Simulation summary

## monoclinic hafnium dioxide (P21/c), Se dopant on an O site (Se_{O}), charge 0, on the O site with 3 Hf at 2.04 to 2.14 Å, atom: O with 3 Hf at 2.03 to 2.29 Å, 2.8 Å from the defect
DFT (r2SCAN) results
QTAIM atomic charge of O in the ground state: -1.30 e
change in O Bader charge relative to the perfect crystal: -0.01 e

## amorphous SiO2 with 4.1 OH groups/nm², O atom (in a molecule with no bond to the surface; bonded to H and C; accepting an H bond from O, donating an H bond to O) of intact adsorbed iPrOH, coverage 0.69 per nm²
r2SCAN on r2SCAN+rVV10 geometries results
remark: one small patch, and a learned potential made the glass; the surface is metastable, as it has a lower form
atoms-in-molecules (AIM) charge on O in the ground state: -1.24 e
O Bader charge (core-hole state, incl. hole charge): -0.75 e
extra electrons in the adsorbate's Bader volumes with the core hole relative to the ground state (overestimate of charge transfer): 0.12

## hydroxylated (0001) surface of α-Al2O3 with a bridging OH density of 15.3 nm⁻², surface O atom (bonded to H and Al, and to Si of the adsorbate; donating an H bond to O; 0.3 Å above the adsorbate-free surface's top heavy atom) beside intact adsorbed SiCl2, coverage 0.73 per nm²
r2SCAN on r2SCAN+rVV10 geometries results
atoms-in-molecules (AIM) charge on O in the ground state: -1.58 e
O Bader charge (core-hole state, incl. hole charge): -0.98 e